According to r2SCAN, an O atom (bonded to 1 In, 1 Ga and 2 Zn; 3.39 Å from the defect) at an O vacancy holding two H (charge 0; as two H on metals; the missing O was bonded to 1 Ga and 2 Zn; nearest metals Ga at 1.8 Å, Zn at 2.0 Å, Zn at 2.8 Å, In at 2.9 Å and Ga at 3.7 Å) in a-InGaZnO₄ at a low density of 4.75 g/cm³ (remark: not checked against measurements; a learned potential made the glass; with the core hole its sign may differ) has an O 1s binding energy shift in the initial-state approximation, relative to the O mean in the pristine film of 0.28 eV and an O 1s binding energy shift in the initial-state approximation, relative to the same atom without the defect of 0.07 eV.

According to PBEsol ΔSCF on r²SCAN+rVV10 geometries, a Si atom (in C3H9Si; bonded to 3 C, and to O of the surface) of reacted SiMe3Cl (split into C3H9Si (on O) and Cl (on Hf)) on hydroxyl-covered monoclinic HfO₂(1̄11) with OH densities of 2.3 nm⁻² (terminal) and 2.3 nm⁻² (bridging) (coverage = 0.76/nm2) (remark: not checked against measurements; other products may be lower) has a ΔBE(Si 2p3/2) vs. Si bonded to 3 C and 1 Cl in Me3SiCl(g) of -0.69 eV.

At the r²SCAN+rVV10 level, the reaction Mo(CO)6 → Mo(CO)5* + CO at a full inhibitor layer of (dimethylamino)trimethylsilane (bound by SiMe3(NMe2) + H* → SiC3H9* + C2H7N; 2.8 per nm²) on amorphous SiO₂ surface bearing 4.1 OH groups per nm² (in-plane cell area 1.45 nm²) (remark: one patch of a glass that a learned potential made; the slab has a lower form) shows a q_B(reacting O, TS) from Bader charge analysis of -1.68 e, a q_B(reacting Mo, TS) from Bader charge analysis of 1.40 e and a q_B(reacting C, TS) from Bader charge analysis of 1.18 e.

At the transition-state theory on rev-vdW-DF2//r²SCAN+rVV10 level, the reaction Mo(CO)6 → Mo(CO)5* + CO at a full inhibitor layer of hexanethiol (bound by HexSH + OH* → C6H13S* + H2O; 4.5 per nm²), less one molecule per cell, on amorphous Al₂O₃ surface bearing 7.2 OH groups per nm² (at a gas pressure of 10 Pa, in a 1.11 nm² simulation cell) (remark: not checked against measurements; from a constrained structure, not a true saddle; one patch of a glass that a learned potential made; the slab has a lower form; with estimated vibrations) shows a log10 of the net rate per site in s⁻¹ at 150 °C, for this reaction in the absence of competing ones of -29.5, a log10 of the net rate per site in s⁻¹ at 250 °C, for this reaction in the absence of competing ones of -23.9 and a log10 of the net rate per site in s⁻¹ at 350 °C, for this reaction in the absence of competing ones of -20.1.

According to LDA on r²SCAN+rVV10 geometries, a free-standing (001) slab of polar orthorhombic (Pca21) ZrO₂ with 4 cation layers (polarized along c, with OH⁻ and H⁺ bound to the positive and negative surfaces respectively, each at a coverage of 1 per 27 Å²) (remark: not checked against measurements; sensitive to the arrangement of H) has a vacuum level difference between the polar faces (positive minus negative) of -0.02 eV.

At the r2SCAN level, As on Si's site next to Ga on Si's site in diamond cubic Si (space group Fd-3m) (in its lowest form at each charge) shows a triply degenerate eigenvalue of the elastic dipole tensor (q = 0, > 0 for dilatation of the crystal) of 3.0 eV.

At the rev-vdW-DF2 level, surface-mediated loss of the CH₃C(O)CC(CH₃)O ligand, Rh(CH₃C(O)CC(CH₃)O)* → Rh* + CH₃C(O)CC(CH₃)O*, on Al/Rh-terminated RhAl(110) (remark: this method puts whole depositions too far uphill) shows an energy change of the surface reaction, each species adsorbed on its own of 0.08 eV.

According to HSE06 ΔSCF on r²SCAN geometries, an In atom (neighbours O at 2.03, 2.11, 2.15 and 2.27 Å; H at 1.83 Å; nearest metal Ga at 3.04 Å; 1.83 Å from the defect) at interstitial H (charge -1; as H on metal; nearest metals In at 1.8 Å, In at 2.0 Å, Ga at 2.4 Å, In at 2.9 Å and In at 3.5 Å) in amorphous In-Ga oxide (In:Ga = 3:1) (remark: not checked against measurements; a learned potential made the glass; usually not the lowest form at this charge; includes a lasting rearrangement of the glass; without the cell's charged background, about 0.2 eV higher per unit of positive charge) has an In 3d core-level shift (CLS) from the mean In binding energy in the pristine film of 0.12 eV.